Computed values

HISS predicts that a neutral Ar interstitial in BaNb5O8 [P4/m] (28-atom cell) has a density of states N(E) averaged over approximately E_F ± 0.4 eV of 0.126 states/eV per atom.